{"compound": "interstitial H in amorphous In-Ga-Mg oxide (In:Ga:Mg = 1:1:1)", "method": "HSE06 (relaxed in HSE06)", "remark": "a learned potential made the glass; not checked against measurements; in r2SCAN it would probably ionise first at some sites", "site-to-site variation (standard deviation) of the lowest single-step migration energy, H moving among metals at charge -1 [eV]": 0.31}
{"compound": "an O vacancy in amorphous In-W oxide (In:W = 5:1)", "method": "HISS", "remark": "a learned potential made the glass; not checked against measurements; only 12 of 24 sites gave a value; in r2SCAN it would probably ionise first at most sites; a larger cell would probably lower r2SCAN's barrier at some sites", "σ of the lowest one-hop vacancy barrier over sites, charge 0 [eV]": 0.90}
{"compound": "interstitial Cl in amorphous InGaZnO4 of low density (5.53 g/cm³)", "method": "r2SCAN", "remark": "a learned potential made the glass; not checked against measurements; a lower hop is often missed; one hop doesn't show how mobile it is", "σ over sites of the minimum single-hop migration barrier, Cl at q = -1 [eV]": 0.40}
{"compound": "substitutional chlorine impurity (Cl_O) in amorphous In-Ga-Zn-O of composition In:Ga:Zn = 2:1:1", "method": "HSE06 (relaxed in HSE06)", "remark": "a learned potential made the glass; not checked against measurements; a lower hop is often missed; one hop doesn't show how mobile it is", "σ over sites of the minimum single-hop migration barrier, Cl at q = +1 [eV]": 0.68}
{"compound": "Cl at an interstitial site in amorphous In-Ga-Zn oxide (In:Ga:Zn = 4:1:1 at. ratio)", "method": "HISS", "remark": "a learned potential made the glass; not checked against measurements; a lower hop is often missed; one hop doesn't show how mobile it is", "σ over sites of the minimum single-hop migration barrier, Cl at q = -1 [eV]": 0.59}
{"compound": "O vacancy with one H inside, in amorphous InGeO (cation ratio In:Ge = 5:1)", "method": "HSE06 (relaxed in HSE06)", "remark": "a learned potential made the glass; not checked against measurements; in r2SCAN it would probably ionise first at some sites", "site-to-site variation (standard deviation) of the lowest single-step migration energy, H moving among metals at charge +1 [eV]": 0.62, "site-to-site standard deviation of the minimum single-hop barrier from metal-bound H to a hydroxyl, q = +1 [eV]": 0.34}
{"compound": "O vacancy filled by one H in amorphous In₂O₃ (150-atom simulation cells)", "method": "HSE06 (relaxed in HSE06)", "remark": "a learned potential made the glass; not checked against measurements; only 5 of 12 sites gave a value; in r2SCAN it would probably ionise first at some sites", "site-to-site standard deviation of the minimum single-hop barrier from metal-bound H to a hydroxyl, q = +1 [eV]": 0.30}